Relaxed structures from a DFT study of Pd on Al's site in ScAl7N8 (Cm)

They can include metastable forms and reference structures, such as a clean host or a free molecule. Learned potentials proposed many of the starting structures, and made any amorphous part.

A periodic cell (Al27N32PdSc4, atomic moments summing to 0.8 μB), relaxed in r2SCAN:
64
Lattice="-5.0116 6.3218 5.4805 5.0116 6.3218 -5.4805 -5.0257 6.3218 -5.484" pbc="T T T"
Al -0.01 11.068 -8.205
N -0.645 9.487 -7.436
Al -2.52 9.474 -7.324
Al -2.445 12.645 -7.278
N -0.542 12.644 -7.281
Al -5.007 9.428 -5.462
Sc -0.013 9.44 -5.482
N -3.046 9.459 -5.463
N 2.052 9.458 -5.477
N -2.975 12.644 -5.465
N -3.045 15.83 -5.463
Al -5.006 15.861 -5.462
Sc -5.053 12.646 -5.392
Al -2.464 11.071 -4.55
Al -2.465 14.218 -4.551
N -5.61 7.906 -4.515
Al -2.443 7.937 -4.468
Al 2.513 7.884 -4.539
N -5.626 10.893 -4.538
N -0.585 11.149 -4.509
N -5.628 14.397 -4.538
N -5.611 17.382 -4.516
N -0.617 7.938 -4.287
Al -4.965 10.989 -2.808
Al -4.965 14.302 -2.809
N -3.114 4.738 -2.697
N 1.958 4.763 -2.697
Al -5.022 7.899 -2.723
N -3.114 7.908 -2.697
N 1.958 7.883 -2.697
N -3.065 11.033 -2.744
Al 0 11.075 -2.742
N -3.065 14.256 -2.745
Al 0.062 4.759 -2.616
Al 0.062 7.886 -2.615
N -5.567 12.646 -2.228
N -5.655 9.482 -1.955
Al -7.426 12.644 -1.968
N -0.636 12.644 -1.902
N -0.531 3.138 -1.795
Al -2.443 3.159 -1.813
Al -2.508 6.323 -1.812
N -0.618 6.322 -1.846
Al -7.53 9.493 -1.844
Al -2.442 9.486 -1.813
N -0.53 9.508 -1.795
Al -2.543 12.645 -1.85
Pd -5.269 12.643 -0.135
Al -4.978 6.324 0.032
N -3.027 6.322 0.038
Sc -5.024 9.527 0
N -2.959 9.509 0.004
Sc -9.855 12.644 -0.039
N -7.672 12.645 -0.044
N -3.106 12.645 -0.021
Al -2.477 4.699 0.935
Al -2.478 7.945 0.934
Al -2.5 11.084 0.941
N -5.597 7.818 0.973
Al -7.457 11.031 1.012
N -5.63 11.029 1.194
N -3.105 4.744 2.745
Al -5.012 7.893 2.739
N -3.105 7.901 2.746

A periodic cell (Al27N32PdSc4, atomic moments summing to 2.4 μB), relaxed in r2SCAN:
64
Lattice="-5.0116 6.3218 5.4805 5.0116 6.3218 -5.4805 -5.0257 6.3218 -5.484" pbc="T T T"
Al 0.018 11.048 -8.191
N -0.646 9.479 -7.417
Al -2.526 9.479 -7.322
Al -2.45 12.645 -7.301
N -0.541 12.645 -7.3
Al -2.525 15.811 -7.322
N 2.233 6.323 -5.467
Al -4.99 9.478 -5.461
N -3.051 9.487 -5.472
Sc -0.014 9.464 -5.481
N 2.061 9.47 -5.474
Sc -5.031 12.645 -5.456
N -2.958 12.645 -5.478
Al -4.99 15.812 -5.46
N -3.051 15.803 -5.472
Al -2.539 7.889 -4.523
Al 2.59 7.938 -4.517
N -5.57 8.006 -4.473
N -5.622 10.952 -4.519
Al -2.469 11.072 -4.547
N -0.59 11.15 -4.512
Al -2.469 14.217 -4.547
N -5.621 14.337 -4.518
N -5.57 17.283 -4.473
N -0.679 7.91 -4.378
Al -4.992 11.016 -2.774
Al 0.026 11.073 -2.753
Al -4.992 14.273 -2.773
N -3.096 4.728 -2.695
Al 0.033 4.756 -2.677
N 1.938 4.758 -2.72
Al -4.993 7.919 -2.711
N -3.096 7.918 -2.695
Al 0.033 7.89 -2.677
N 1.938 7.889 -2.721
N -3.083 11.05 -2.732
N -3.083 14.239 -2.732
N -5.616 12.645 -2.04
N -0.605 12.644 -1.979
N -0.623 6.323 -1.902
N -5.657 9.488 -1.937
Al -7.509 12.644 -1.851
Al -2.478 12.645 -1.875
N -0.53 3.144 -1.809
Al -2.443 3.157 -1.818
Al -2.51 6.323 -1.827
Al -2.442 9.489 -1.818
N -0.53 9.501 -1.809
Al -4.988 6.323 0.024
N -3.038 6.323 0.023
Sc -5.025 9.504 0
N -2.951 9.498 0.006
N -7.994 12.645 -0.013
Pd -4.943 12.644 -0.025
Sc -0.053 12.645 -0.013
Al -2.474 4.724 0.939
Al -2.474 7.922 0.939
N -5.601 7.817 0.969
Al -2.421 11.03 0.964
Al -7.551 11.078 0.957
N -5.691 11.058 1.103
N -3.089 4.742 2.745
Al -4.986 7.895 2.728
N -3.089 7.903 2.745

A periodic cell (Al27N32PdSc4, charge +2, atomic moments summing to 0.8 μB), relaxed in r2SCAN with forces of up to 0.12 eV/Å left:
64
Lattice="-5.0116 6.3218 5.4805 5.0116 6.3218 -5.4805 -5.0257 6.3218 -5.484" pbc="T T T"
Al -0.015 11.071 -8.212
N -0.633 9.487 -7.416
Al -2.518 9.473 -7.327
Al -2.437 12.646 -7.289
N -0.537 12.647 -7.29
Al -5.011 9.457 -5.469
N -3.043 9.472 -5.467
Sc -0.009 9.488 -5.484
N 2.045 9.47 -5.482
N -2.986 12.646 -5.483
Al -5.01 15.836 -5.469
N -3.042 15.822 -5.467
Al -2.476 11.088 -4.553
Al -2.477 14.205 -4.553
N -5.612 7.93 -4.53
Al -2.513 7.944 -4.48
Al 2.524 7.907 -4.539
N -5.628 10.929 -4.516
N -0.592 11.156 -4.507
N -5.628 14.365 -4.517
N -5.612 17.363 -4.53
N -0.625 7.836 -4.347
Al -4.948 10.977 -2.8
Al -4.948 14.317 -2.8
N -3.116 4.738 -2.712
N 1.964 4.758 -2.711
Al -5.027 7.9 -2.732
N -3.116 7.912 -2.711
N 1.964 7.892 -2.71
N -3.068 11.04 -2.741
Al -0.004 11.082 -2.74
N -3.068 14.255 -2.741
Al 0.09 4.77 -2.619
Al 0.091 7.88 -2.619
N -5.566 12.647 -2.088
Al -7.473 12.646 -1.961
N -0.63 6.325 -1.907
N -5.644 9.485 -1.936
Al -2.548 12.647 -1.86
N -0.65 12.647 -1.895
Al -2.454 3.168 -1.821
N -0.537 3.166 -1.829
Al -2.527 6.325 -1.827
Al -7.529 9.498 -1.847
Al -2.453 9.483 -1.822
N -0.536 9.484 -1.828
Pd -5.311 12.646 -0.063
Al -4.975 6.325 0.023
N -3.026 6.325 0.025
Sc -0.039 6.325 0.042
Sc -5.021 9.484 -0.004
N -2.966 9.501 -0.002
Sc -9.882 12.647 -0.037
N -7.693 12.648 -0.04
N -3.151 12.647 -0.01
Al -2.485 4.715 0.933
Al -2.485 7.935 0.933
Al -2.489 11.065 0.941
N -5.604 7.817 0.974
Al -7.524 11.028 1
N -5.637 11.136 1.134
N -3.106 4.749 2.746
Al -5.016 7.89 2.741
N -3.106 7.9 2.746

A periodic cell (Al27N32PdSc4, charge -1, atomic moments summing to 1.6 μB), relaxed in r2SCAN with forces of up to 0.10 eV/Å left:
64
Lattice="-5.0116 6.3218 5.4805 5.0116 6.3218 -5.4805 -5.0257 6.3218 -5.484" pbc="T T T"
Al 0.029 10.979 -8.209
N -0.645 9.42 -7.441
Al -2.516 9.478 -7.344
Al -2.451 12.6 -7.281
Al -2.565 15.829 -7.329
N -0.593 12.323 -7.106
N -2.936 6.336 -5.485
Al 0.03 6.318 -5.479
N 1.973 6.323 -5.465
Al -4.974 9.538 -5.5
N -3.019 9.499 -5.48
Sc -0.047 9.524 -5.501
N 2.016 9.523 -5.498
N -2.984 12.649 -5.458
N -3.052 15.807 -5.457
Sc -5.022 6.368 -5.428
Al -4.994 15.817 -5.44
N -5.683 8.09 -4.674
Al -2.436 7.901 -4.55
Al 2.515 7.947 -4.557
N -0.547 7.818 -4.522
N -5.602 11.009 -4.524
Al -2.472 11.089 -4.523
Al -2.472 14.212 -4.537
N -5.61 14.324 -4.499
N -5.616 17.296 -4.483
N -0.607 11.144 -4.412
Al 0.029 4.753 -2.772
Al -4.983 11.092 -2.768
N -3.072 4.722 -2.742
N 1.925 4.741 -2.74
N -2.862 7.919 -2.729
Al 0.021 7.881 -2.744
N 1.949 7.877 -2.716
N -3.078 11.059 -2.713
Al 0.026 11.095 -2.689
Al -4.979 14.225 -2.747
N -3.072 14.238 -2.723
Pd -5.046 7.806 -2.643
N -0.609 6.302 -1.962
N -0.528 3.184 -1.856
N -5.747 9.681 -1.927
N -0.62 12.656 -1.896
Al -2.44 3.168 -1.827
Al -2.5 6.314 -1.846
Al -2.409 9.493 -1.824
N -0.488 9.488 -1.8
Al -7.46 12.649 -1.832
N -5.545 12.666 -1.841
Al -2.499 12.652 -1.826
Sc -5.024 9.446 -0.07
N -3.022 6.328 0.021
Sc -0.014 6.347 -0.027
N -2.94 9.487 -0.01
Al -4.977 6.281 0.089
Al -2.463 4.737 0.944
Al -2.464 7.924 0.941
Al -7.466 11.079 0.928
N -5.586 11.14 0.949
Al -2.47 11.052 0.939
N -5.608 7.797 0.999
N -3.097 4.782 2.747
N -3.087 7.888 2.75
Al -4.994 7.89 2.756

A periodic cell (Al27N32PdSc4, charge +1), relaxed in r2SCAN with forces of up to 0.11 eV/Å left:
64
Lattice="-5.0116 6.3218 5.4805 5.0116 6.3218 -5.4805 -5.0257 6.3218 -5.484" pbc="T T T"
Al 0.064 10.957 -8.235
N -0.637 9.445 -7.432
Al -2.511 9.477 -7.342
Al -2.462 12.588 -7.28
Al -2.574 15.84 -7.347
N -0.509 12.407 -7.154
N -2.96 6.334 -5.489
Al 0.036 6.329 -5.47
N 1.996 6.348 -5.464
N -3.012 9.509 -5.474
Sc -0.041 9.515 -5.491
N 2.032 9.522 -5.496
Al -4.946 9.599 -5.51
N -2.954 12.654 -5.476
Al -4.985 15.826 -5.457
N -3.021 15.814 -5.486
Sc -5.03 6.376 -5.448
Al -2.466 7.898 -4.572
Al 2.5 7.964 -4.565
N -5.648 8.165 -4.582
N -0.583 7.818 -4.499
N -5.591 11.05 -4.542
Al -2.456 11.099 -4.53
Al -2.457 14.219 -4.541
N -5.601 14.348 -4.498
N -5.601 17.316 -4.499
N -0.59 11.159 -4.44
Al 0.027 4.757 -2.77
Al -4.955 11.133 -2.807
N -3.058 4.709 -2.749
N 1.936 4.749 -2.732
Pd -5.147 7.803 -2.672
N -3.057 7.878 -2.712
Al 0.041 7.879 -2.747
N 1.997 7.873 -2.719
N -3.066 11.064 -2.723
Al 0.025 11.096 -2.702
Al -4.974 14.235 -2.747
N -3.066 14.24 -2.733
N -0.633 6.322 -1.976
N -5.702 9.626 -2.043
N -0.609 12.663 -1.902
Al -2.431 3.159 -1.831
N -0.517 3.179 -1.84
Al -2.51 6.274 -1.825
Al -2.435 9.51 -1.814
N -0.515 9.473 -1.823
Al -7.463 12.657 -1.835
N -5.541 12.655 -1.83
Al -2.492 12.66 -1.838
Sc -5.027 9.471 -0.065
N -3.01 6.337 0.025
Sc -0.002 6.386 -0.04
N -2.958 9.499 -0.009
Al -4.935 6.298 0.117
Al -2.451 4.748 0.94
Al -2.456 7.937 0.944
Al -7.465 11.086 0.923
N -5.578 11.143 0.945
Al -2.466 11.061 0.938
N -5.585 7.823 0.986
N -3.087 4.778 2.745
Al -4.974 7.9 2.75
N -3.073 7.894 2.75

A periodic cell (Al27N32PdSc4, charge +1, atomic moments summing to 1.6 μB), relaxed in r2SCAN with forces of up to 0.10 eV/Å left:
64
Lattice="-5.0116 6.3218 5.4805 5.0116 6.3218 -5.4805 -5.0257 6.3218 -5.484" pbc="T T T"
Al 0.048 10.971 -8.238
N -0.644 9.457 -7.426
Al -2.521 9.475 -7.337
Al -2.477 12.602 -7.286
Al -2.573 15.839 -7.314
N -0.537 12.451 -7.192
Al 0.021 6.322 -5.463
N 1.975 6.326 -5.466
Al -4.957 9.548 -5.504
N -3.024 9.493 -5.471
Sc -0.03 9.497 -5.491
N 2.043 9.498 -5.489
N -2.967 12.645 -5.477
Al -4.998 15.806 -5.45
N -3.045 15.806 -5.466
Al -2.461 7.887 -4.582
Al 2.502 7.927 -4.569
N -5.649 8.057 -4.639
N -0.583 7.814 -4.488
N -5.599 10.994 -4.509
Al -2.468 11.086 -4.533
N -0.596 11.147 -4.465
Al -2.472 14.21 -4.536
N -5.605 14.325 -4.491
N -5.612 17.296 -4.495
Al 0.022 4.761 -2.75
Al -4.962 11.119 -2.768
N -3.071 4.713 -2.736
N 1.93 4.75 -2.726
Pd -5.081 7.866 -2.686
N -3.035 7.896 -2.719
Al 0.045 7.881 -2.737
N 1.997 7.882 -2.719
N -3.072 11.055 -2.722
Al 0.021 11.085 -2.721
Al -4.98 14.238 -2.739
N -3.075 14.237 -2.727
N -0.633 6.328 -1.954
N -5.702 9.648 -1.914
N -0.623 12.646 -1.926
Al -2.435 3.153 -1.828
N -0.523 3.175 -1.84
Al -2.509 6.271 -1.819
Al -2.429 9.518 -1.802
N -0.515 9.472 -1.822
Al -7.459 12.651 -1.837
N -5.543 12.664 -1.827
Al -2.503 12.653 -1.838
N -3.02 6.322 0.027
Sc -0.016 6.346 -0.012
Sc -5.013 9.48 0.002
N -2.945 9.485 0.002
Sc -10.028 12.641 -0.005
N -7.959 12.643 -0.01
Al -4.953 6.303 0.101
Al -2.458 4.726 0.949
Al -7.473 11.076 0.934
Al -2.469 11.056 0.945
N -5.601 7.808 0.99
Al -2.458 7.921 0.951
N -5.594 11.154 0.975
N -3.088 4.767 2.752
Al -4.985 7.889 2.752
N -3.081 7.889 2.753

A periodic cell (Al27N32PdSc4, charge +3), relaxed in r2SCAN with forces of up to 0.21 eV/Å left:
64
Lattice="-5.0116 6.3218 5.4805 5.0116 6.3218 -5.4805 -5.0257 6.3218 -5.484" pbc="T T T"
Al 0.069 10.949 -8.273
N -0.637 9.467 -7.431
Al -2.516 9.466 -7.347
Al -2.525 12.595 -7.292
Al -2.639 15.801 -7.327
N -0.537 12.523 -7.243
Al 0.037 6.305 -5.46
N 2.001 6.315 -5.467
N -3.009 9.477 -5.475
Sc -0.017 9.479 -5.496
N 2.073 9.47 -5.483
Al -4.914 9.568 -5.519
N -2.956 12.634 -5.479
Al -4.983 15.795 -5.459
N -3.017 15.796 -5.476
Al -2.444 7.871 -4.612
N -0.576 7.796 -4.497
Al 2.437 7.904 -4.543
N -5.654 8.084 -4.521
N -5.589 10.967 -4.501
Al -2.449 11.075 -4.545
N -0.575 11.145 -4.492
Al -2.465 14.201 -4.534
N -5.597 14.323 -4.493
N -5.6 17.296 -4.518
Al -4.917 11.133 -2.788
N -3.067 4.696 -2.734
Al 0.025 4.742 -2.747
N 1.935 4.739 -2.732
Pd -5.098 7.882 -2.711
N -3.056 7.887 -2.732
Al 0.023 7.865 -2.737
N 1.955 7.858 -2.716
N -3.052 11.044 -2.729
Al 0.031 11.073 -2.734
Al -4.968 14.227 -2.744
N -3.069 14.221 -2.729
N -0.64 6.312 -1.952
N -5.696 9.544 -2.011
N -0.609 12.634 -1.94
Al -2.426 3.129 -1.832
N -0.511 3.147 -1.823
Al -2.504 6.238 -1.811
Al -2.411 9.524 -1.796
N -0.508 9.464 -1.83
Al -7.461 12.637 -1.837
N -5.537 12.63 -1.821
Al -2.49 12.644 -1.845
N -3.008 6.308 0.024
Sc -0.017 6.343 -0.009
Sc -5.026 9.484 0.008
N -2.963 9.474 -0.007
N -7.983 12.631 -0.012
Sc -0.007 12.633 -0.027
Al -4.924 6.311 0.119
Al -2.453 4.712 0.95
Al -2.453 7.916 0.95
Al -2.466 11.036 0.939
Al -7.474 11.071 0.934
N -5.586 7.816 0.985
N -5.59 11.141 0.976
Al -4.96 7.879 2.746
N -3.07 4.746 2.751
N -3.063 7.876 2.751

A periodic cell (Al27N32PdSc4, charge -3), relaxed in r2SCAN with forces of up to 0.17 eV/Å left:
64
Lattice="-5.0116 6.3218 5.4805 5.0116 6.3218 -5.4805 -5.0257 6.3218 -5.484" pbc="T T T"
Al 0.015 11.062 -8.208
N -0.641 9.437 -7.489
Al -2.509 9.491 -7.367
Al -2.443 12.644 -7.308
Al -2.574 15.799 -7.337
N -0.63 12.383 -7.135
N -2.998 9.515 -5.511
Sc -0.122 9.539 -5.524
N 1.93 9.543 -5.519
N -2.99 12.655 -5.454
Sc -4.977 6.398 -5.365
Al -4.989 9.469 -5.443
Al 0.005 12.616 -5.441
Al -4.993 15.833 -5.431
N -3.067 15.796 -5.44
N -0.55 7.815 -4.57
Al 2.374 7.925 -4.561
Al -2.493 7.884 -4.515
N -5.63 10.976 -4.52
Al -2.477 11.096 -4.524
Al -2.474 14.211 -4.536
N -5.615 14.322 -4.515
N -5.629 17.306 -4.487
N -0.617 11.166 -4.406
Pd -4.633 7.957 -3.09
Al 0.041 4.73 -2.772
N 1.926 4.746 -2.754
Al -5 11.013 -2.756
Al -4.98 14.227 -2.761
N -3.069 4.723 -2.745
N -2.518 7.937 -2.654
Al -0.134 7.883 -2.734
N 1.843 7.879 -2.715
N -3.079 11.068 -2.712
Al 0.031 11.116 -2.685
N -3.072 14.238 -2.721
N -0.531 3.174 -1.853
N -0.581 6.239 -1.924
N -5.783 9.647 -1.88
Al -7.446 12.634 -1.86
N -5.543 12.656 -1.888
N -0.617 12.662 -1.881
Al -2.449 3.17 -1.816
Al -2.487 6.307 -1.837
Al -2.378 9.526 -1.797
N -0.461 9.548 -1.771
Al -2.498 12.655 -1.812
Sc -5.021 9.427 -0.1
N -3.035 6.325 0.022
Sc -0.01 6.316 -0.008
N -2.93 9.496 0.003
N -7.883 12.626 -0.046
Al -5.04 12.618 -0.023
N -3.119 12.611 -0.008
N -0.867 1.721 0.682
Al -2.491 4.718 0.933
Al -2.468 7.923 0.926
Al -7.457 11.065 0.922
Al -2.479 11.069 0.931
N -5.615 7.793 1
N -5.589 11.116 0.957
N -3.101 4.778 2.73
N -3.088 7.89 2.737
Al -5.004 7.884 2.761

A periodic cell (Al27N32PdSc4, charge -2, atomic moments summing to 0.9 μB), relaxed in r2SCAN:
64
Lattice="-5.0116 6.3218 5.4805 5.0116 6.3218 -5.4805 -5.0257 6.3218 -5.484" pbc="T T T"
Al 0.025 10.982 -8.232
N -0.648 9.414 -7.464
Al -2.517 9.482 -7.356
Al -2.448 12.602 -7.299
Al -2.554 15.84 -7.332
N -0.624 12.259 -7.117
N 1.955 6.318 -5.476
Al -4.986 9.507 -5.49
N -3.019 9.503 -5.491
Sc -0.053 9.542 -5.521
N 2.009 9.526 -5.507
N -2.994 12.653 -5.469
Al -5.004 15.818 -5.456
N -3.068 15.806 -5.459
Sc -5.01 6.37 -5.409
N -5.698 8.051 -4.714
Al -2.434 7.904 -4.556
Al 2.529 7.94 -4.566
N -0.539 7.831 -4.543
N -5.606 10.998 -4.526
Al -2.471 11.096 -4.532
Al -2.479 14.214 -4.545
N -5.61 14.317 -4.515
N -5.627 17.284 -4.494
N -0.607 11.159 -4.425
N -3.071 4.722 -2.754
N 1.915 4.739 -2.753
Al 0.024 4.754 -2.784
Al 0.012 7.89 -2.756
Al -4.985 11.101 -2.764
Al -4.979 14.229 -2.762
N -2.816 7.934 -2.745
N 1.943 7.884 -2.723
N -3.076 11.07 -2.723
Al 0.022 11.103 -2.7
N -3.073 14.242 -2.727
Pd -4.994 7.823 -2.492
N -0.608 6.304 -1.973
N -0.529 3.189 -1.863
Al -2.514 6.332 -1.867
N -5.766 9.765 -1.877
N -5.544 12.688 -1.86
N -0.618 12.654 -1.895
Al -2.438 3.174 -1.832
Al -2.416 9.493 -1.834
N -0.489 9.499 -1.813
Al -7.456 12.653 -1.845
Al -2.493 12.656 -1.827
Sc -5.013 9.425 -0.086
Al -4.985 6.31 0.043
N -3.016 6.326 0.01
Sc -0.024 6.333 -0.039
N -2.925 9.491 -0.015
Al -4.993 12.638 -0.012
N -7.927 12.658 -0.018
Al -2.468 4.735 0.937
Al -2.464 7.924 0.925
Al -7.456 11.076 0.915
N -5.585 11.141 0.944
Al -2.475 11.055 0.929
N -5.625 7.79 1.008
N -3.105 4.792 2.734
N -3.092 7.893 2.735
Al -5.002 7.887 2.755

A periodic cell (Al27N32PdSc4, atomic moments summing to 2.4 μB), relaxed in r2SCAN with forces of up to 0.10 eV/Å left:
64
Lattice="-5.0116 6.3218 5.4805 5.0116 6.3218 -5.4805 -5.0257 6.3218 -5.484" pbc="T T T"
Al 0.03 10.995 -8.222
N -0.646 9.452 -7.429
Al -2.522 9.478 -7.336
Al -2.48 12.618 -7.294
Al -2.583 15.824 -7.318
N -0.591 12.443 -7.188
Sc -5.02 6.327 -5.473
N -2.942 6.329 -5.487
Al 0.028 6.315 -5.469
N 1.97 6.315 -5.469
Al -4.976 9.524 -5.493
N -3.03 9.487 -5.471
Sc -0.027 9.505 -5.496
N 2.036 9.503 -5.492
N -2.976 12.645 -5.467
N -3.053 15.806 -5.453
Al -4.995 15.811 -5.443
Al -2.428 7.891 -4.566
Al 2.492 7.924 -4.552
N -5.682 8.039 -4.643
N -0.548 7.814 -4.513
N -5.604 10.985 -4.507
Al -2.475 11.083 -4.53
N -0.603 11.147 -4.456
Al -2.475 14.21 -4.537
N -5.613 14.324 -4.494
N -5.614 17.296 -4.489
Al 0.03 4.754 -2.753
Al -4.979 11.093 -2.756
N -3.077 4.728 -2.732
N 1.927 4.743 -2.733
Pd -4.993 7.888 -2.696
N -2.865 7.919 -2.73
Al 0.022 7.882 -2.736
N 1.942 7.883 -2.718
N -3.08 11.052 -2.718
Al 0.025 11.092 -2.717
Al -4.985 14.237 -2.741
N -3.078 14.238 -2.724
N -0.604 6.308 -1.944
N -5.737 9.644 -1.896
N -0.628 12.65 -1.923
Al -2.442 3.162 -1.827
N -0.529 3.172 -1.844
Al -2.482 6.3 -1.834
Al -2.4 9.506 -1.814
N -0.49 9.492 -1.81
Al -7.46 12.649 -1.835
Al -2.508 12.65 -1.835
N -5.545 12.662 -1.833
N -3.028 6.323 0.016
Sc -0.012 6.337 -0.005
Sc -5.018 9.475 -0.012
N -2.942 9.486 -0.006
Al -4.977 6.299 0.074
Al -2.463 4.728 0.946
Al -2.465 7.92 0.942
Al -7.475 11.079 0.936
Al -2.469 11.052 0.943
N -5.606 7.804 0.99
N -5.597 11.151 0.974
N -3.092 4.775 2.748
Al -4.99 7.887 2.75
N -3.084 7.889 2.75

A periodic cell (Al27N32PdSc4, charge +2, atomic moments summing to 0.8 μB), relaxed in r2SCAN with forces of up to 0.17 eV/Å left:
64
Lattice="-5.0116 6.3218 5.4805 5.0116 6.3218 -5.4805 -5.0257 6.3218 -5.484" pbc="T T T"
Al 0.071 10.966 -8.252
N -0.63 9.468 -7.429
Al -2.506 9.482 -7.345
Al -2.487 12.605 -7.288
Al -2.6 15.832 -7.336
N -0.517 12.484 -7.206
Al 0.042 6.328 -5.465
N 2.005 6.341 -5.467
N -3.005 9.503 -5.475
Sc -0.02 9.506 -5.493
N 2.059 9.505 -5.489
Al -4.924 9.592 -5.514
N -2.948 12.655 -5.479
Al -4.979 15.82 -5.458
N -3.013 15.816 -5.481
Al -2.449 7.894 -4.597
Al 2.473 7.943 -4.555
N -5.644 8.13 -4.556
N -0.575 7.817 -4.497
N -5.585 11.016 -4.522
Al -2.446 11.097 -4.539
N -0.577 11.163 -4.471
Al -2.456 14.22 -4.538
N -5.593 14.345 -4.496
N -5.594 17.317 -4.509
Al 0.031 4.762 -2.756
Al -4.93 11.143 -2.799
N -3.058 4.714 -2.742
N 1.941 4.756 -2.731
Pd -5.106 7.868 -2.701
N -3.048 7.895 -2.724
Al 0.04 7.883 -2.742
N 1.984 7.879 -2.719
N -3.053 11.064 -2.727
Al 0.034 11.095 -2.724
Al -4.967 14.244 -2.745
N -3.063 14.242 -2.732
N -0.631 6.33 -1.963
N -5.691 9.598 -2.022
N -0.604 12.659 -1.925
Al -2.424 3.156 -1.831
N -0.508 3.173 -1.831
Al -2.501 6.267 -1.819
Al -2.414 9.531 -1.804
N -0.504 9.48 -1.828
Al -7.455 12.658 -1.84
N -5.533 12.652 -1.826
Al -2.487 12.664 -1.844
Sc 0.001 0.027 -0.003
N -3.005 6.333 0.022
Sc -0.003 6.372 -0.023
Sc -5.019 9.493 -0.021
N -2.954 9.497 -0.007
N -7.972 12.653 -0.014
Al -4.925 6.316 0.112
Al -2.446 4.741 0.942
Al -2.449 7.936 0.946
Al -7.465 11.09 0.928
Al -2.46 11.06 0.94
N -5.579 7.831 0.982
N -5.579 11.155 0.963
N -3.072 4.771 2.746
Al -4.961 7.901 2.746
N -3.062 7.896 2.749

A periodic cell (Al27N32PdSc4, charge -2, atomic moments summing to 0.9 μB), relaxed in r2SCAN with forces of up to 0.13 eV/Å left:
64
Lattice="-5.0116 6.3218 5.4805 5.0116 6.3218 -5.4805 -5.0257 6.3218 -5.484" pbc="T T T"
Al 0.015 11.009 -8.176
N -0.659 9.442 -7.425
Al -2.528 9.438 -7.32
Al -2.457 12.608 -7.297
N -0.551 12.607 -7.292
Al -2.526 15.773 -7.323
Sc -0.015 9.333 -5.475
N -3.058 9.445 -5.475
N 2.075 9.417 -5.467
N -2.947 12.606 -5.47
Al -4.982 15.792 -5.461
N -3.052 15.769 -5.476
Al -4.985 9.423 -5.444
Sc -5.024 12.608 -5.41
Al -2.448 11.018 -4.552
Al -2.445 14.193 -4.554
Al -2.516 7.842 -4.512
Al 2.591 7.872 -4.522
N -5.558 7.964 -4.451
N -5.617 10.89 -4.523
N -0.572 11.096 -4.54
N -5.614 14.328 -4.539
N -5.555 17.242 -4.452
N -0.718 7.917 -4.324
Al -4.994 11.002 -2.752
Al 0.025 11.031 -2.775
Al -4.993 14.238 -2.78
N -3.109 4.695 -2.664
Al 0.023 4.707 -2.659
N 1.939 4.72 -2.711
Al 0.013 7.85 -2.688
N 1.933 7.846 -2.717
Al -4.996 7.884 -2.695
N -3.108 7.873 -2.668
N -3.069 11 -2.747
N -3.07 14.214 -2.747
N -5.643 12.635 -2.196
N -0.597 12.608 -2.027
N -0.613 6.283 -1.856
N -5.67 9.451 -1.946
Al -7.485 12.613 -1.862
Al -2.489 12.605 -1.866
Al -2.434 3.117 -1.81
N -0.526 3.085 -1.775
Al -2.5 6.284 -1.811
Al -2.431 9.451 -1.815
N -0.521 9.483 -1.794
Pd -4.887 12.483 -0.154
Al -4.982 6.285 0.026
N -3.03 6.282 0.037
N -2.932 9.463 0.01
Sc -5.016 9.56 0.001
N -8.014 12.602 -0.02
N -2.637 12.599 0.001
Sc -0.114 12.604 -0.03
Al -2.465 4.669 0.943
N -5.582 7.798 0.942
Al -2.464 7.895 0.938
Al -7.531 11.048 0.976
Al -2.42 11.01 0.955
N -5.724 10.956 1.197
N -3.094 4.697 2.74
Al -4.988 7.866 2.709
N -3.098 7.877 2.737

A periodic cell (Al27N32PdSc4, charge -2, atomic moments summing to 0.9 μB), relaxed in r2SCAN with forces of up to 0.11 eV/Å left:
64
Lattice="-5.0116 6.3218 5.4805 5.0116 6.3218 -5.4805 -5.0257 6.3218 -5.484" pbc="T T T"
Al 0.011 11.044 -8.177
N -0.66 9.476 -7.429
Al -2.529 9.475 -7.324
Al -2.458 12.643 -7.298
N -0.551 12.643 -7.293
Al -2.528 15.81 -7.325
Sc -0.011 9.368 -5.479
Al -4.987 9.455 -5.454
N -3.058 9.481 -5.478
N 2.075 9.458 -5.471
N -2.952 12.643 -5.472
Al -4.987 15.831 -5.456
N -3.058 15.804 -5.479
Sc -5.029 12.642 -5.409
Al -2.45 11.055 -4.555
Al -2.449 14.23 -4.554
Al -2.517 7.883 -4.509
Al 2.587 7.909 -4.528
N -5.561 7.995 -4.456
N -5.618 10.92 -4.534
N -0.574 11.132 -4.541
N -5.617 14.365 -4.536
N -5.561 17.289 -4.456
N -0.72 7.969 -4.303
Al -4.995 11.027 -2.768
Al 0.021 11.064 -2.775
Al -4.994 14.262 -2.772
N -3.112 4.731 -2.667
Al 0.02 4.747 -2.672
N 1.936 4.758 -2.715
Al -5 7.918 -2.697
N -3.111 7.91 -2.668
Al 0.019 7.892 -2.676
N 1.936 7.883 -2.716
N -3.071 11.037 -2.749
N -3.071 14.248 -2.748
N -5.644 12.647 -2.204
N -0.6 12.642 -2.025
N -0.616 6.321 -1.859
N -5.671 9.487 -1.95
Al -7.484 12.643 -1.867
Al -2.49 12.642 -1.865
N -0.525 3.122 -1.785
Al -2.433 3.152 -1.814
Al -2.503 6.321 -1.813
Al -2.433 9.489 -1.815
N -0.524 9.518 -1.787
Pd -4.896 12.62 -0.153
Al -4.983 6.321 0.025
N -3.029 6.32 0.036
N -2.935 9.504 0.009
Sc -5.021 9.595 0
N -8.005 12.642 -0.021
N -2.663 12.641 -0.002
Sc -0.095 12.642 -0.035
Al -2.467 4.705 0.939
N -5.585 7.831 0.94
Al -2.466 7.935 0.939
Al -7.53 11.079 0.972
Al -2.425 11.053 0.953
N -5.732 10.989 1.185
N -3.098 4.732 2.737
Al -4.991 7.9 2.706
N -3.099 7.91 2.737
